Computed values

Ca2CoOsO6 [I4/m]
functional: BEEF-vdW
volume: 12 Å³ per atom

Rh-Cu compound Rh2Cu7 [P-31m, no. 162]
functional: mBEEF
remark: doubtful: it includes the strain energy of another functional's geometry
energy of formation: 0.0 eV per atom

cobalt iridium nickel silicide CoIrNiSi6 [P3m1, no. 156]
functional: DFT (PBEsol)
volume: 14 Å³ per atom

C4H8N2O2Se [P-1, no. 2]
functional: r2SCAN+D3(BJ)-ATM
volume: 10 Å³ per atom

Ti-Au-Al compound TiAu6Al6 [Immm, no. 71]
functional: vdW-DF3-opt2
volume: 18 Å³ per atom

hafnium gallium arsenide Hf6GaAs2 [P3, no. 143]
functional: DFT (r2SCAN)
energy of formation: -0.8 eV per atom

Be2Ge2P3As [C2, no. 5]
functional: DFT (PBEsol)
lowest optical phonon at the zone centre (negative if imaginary): 119.7 cm⁻¹

Au-Cu-In compound AuCu4In [Cmmm, no. 65]
functional: PET-OMat-S (machine-learned potential)
lowest optical phonon at the zone centre (negative if imaginary): -35.06 cm⁻¹

ZnPb2Sn3Te5Se [Cm, no. 8]
functional: DFT (r2SCAN)
density: 6.476 g/cm³
mean distance to the nearest neighbour: 2.890 Å
lattice constant a: 20.31 Å
lattice constant b: 4.433 Å
lattice constant c: 9.250 Å
β of the conventional cell: 107.0 °

La8Sc2Sb2SeS3 [C2/m, no. 12], cell parameters taken from La8Al2Sb2SeS3
functional: DFT (r2SCAN)
mean distance to the nearest neighbour: 3.042 Å
mean distance from the Sc site to its 6 nearest neighbours: 3.251 Å

wolframite-type InVO4, (100) plane strained biaxially by -1%
functional: mBJ
remark: doubtful
mean electron mass: 4.29 electron masses

KRb2Ag3BiSb [R3m, no. 160]
functional: DFT (PBEsol)
mean electron mass: 0.29 electron masses

Sr2CoB2O6 [C2/m]
functional: DFT (PBEsol)
largest spin moment on one atom: 2.587 μB

La3Ag2NiGa2Sn [Ima2, no. 46]
functional: MACE-MPA-0 (machine-learned potential)
transverse speed of sound in a polycrystal: 1.918 km/s
elastic Debye temperature: 222.8 K

Ca2Au2AsSb [P3m1, no. 156]
functional: hybrid DFT (HSE06)
density of states within about 0.2 eV of the Fermi level: 0.025 states/eV per atom

Sc2GeN [P63/mmc]
functional: MACE-MPA-0 (machine-learned potential)
lowest optical phonon at the zone centre (negative if imaginary): 79.97 cm⁻¹

strontium gallium arsenide Sr3Ga2As4 [C2/m, no. 12], uniaxial strain ε = +0.5% along [010]
functional: PET-OMAD-S (machine-learned potential)
volume: 26 Å³ per atom

lutetium potassium oxide LuKO2 [R-3m, no. 166]
functional: DFT (PBEsol)
remark: doubtful: the cell is unstable against strain in DFT
elastic constant C11: 164.4 GPa
elastic constant C12: 41.83 GPa
elastic constant C13: 23.48 GPa
elastic constant C33: 248.7 GPa
elastic constant C44: -27.79 GPa

tantalum titanium molybdenum silicide Ta2TiMoSi4 [Pmm2, no. 25]
functional: TM
density of states within about 0.2 eV of the Fermi level: 0.419 states/eV per atom

Cd2HgS2Te [Imm2, no. 44]
functional: DFT (PBEsol)
bulk modulus: 53 GPa

Cd2SiGeO6 [R-3, no. 148], R-3 chemical order, 100% hetero-pairs
functional: hybrid DFT (HSE06)
energy relative to the R3 order: 0.579 meV/atom

Np-Ga compound NpGa2 [Fd-3m, no. 227]
functional: DFT (LDA)
volume: 18 Å³ per atom

Sr4Sb2O [I4mm]
functional: vdW-DF2
shear modulus (Hill average): 24.51 GPa
Young's modulus (Hill average): 60.04 GPa
elastic constant C11: 81.04 GPa
elastic constant C12: 19.02 GPa
elastic constant C13: 22.61 GPa

HgSnSTe [R3m, no. 160]
functional: SevenNet-l3i5 (machine-learned potential)
lowest optical phonon at the zone centre (negative if imaginary): -57.70 cm⁻¹

molybdenum manganese fluoride MoMnF5 [C2/c, no. 15]
functional: DFT (r2SCAN)
hole mass (harmonic mean over directions): 3.707 m_e
largest spin moment on one atom: 4.600 μB

PbSrSc4O8 [P-31m]
functional: DFT (PBEsol)
mean electron mass: 1.73 electron masses

Zr3Rh [Pm-3n]
functional: DFT (r2SCAN)
calculated band gap: 0.0 eV
experimental value: Zr3Rh (phase not stated): band gap 0 eV (a metal, no gap)

strontium lanthanum copper sulfide SrLaCuS3 [Cmcm, no. 63], uniaxial strain ε = -1.6% along [010]
functional: DFT (r2SCAN)
lattice constant a: 4.070 Å
lattice constant b: 12.76 Å
lattice constant c: 10.91 Å
density: 4.529 g/cm³
mean distance to the nearest neighbour: 2.546 Å
shortest distance from La to its first shell of neighbours: 2.865 Å

copper zinc tin sulfide Cu2ZnSnS4 [C2, no. 5]
functional: PET-OMat-S (machine-learned potential)
energy relative to the I-42m order: -1.266 meV/atom

Zr-Ti-Au-Ag compound ZrTi7Au2Ag2 [I4mm, no. 107], (001) plane strained biaxially by +0.75%
functional: vdW-DF-cx
calculated band gap: 0.0 eV

Cu4P3S4 [P-1]
functional: hybrid DFT (HSE06)
calculated smallest direct gap: 2.232 eV

Cr-Ir-Ga compound CrIrGa [P3m1, no. 156]
functional: hybrid DFT (HSE06)
density of states within about 0.2 eV of the Fermi level: 0.286 states/eV per atom
spin polarisation near the Fermi level: 41.21 %
shear modulus (Hill average): 68.46 GPa
Young's modulus (Hill average): 182.5 GPa
elastic constant C11: 312.6 GPa
elastic constant C12: 163.5 GPa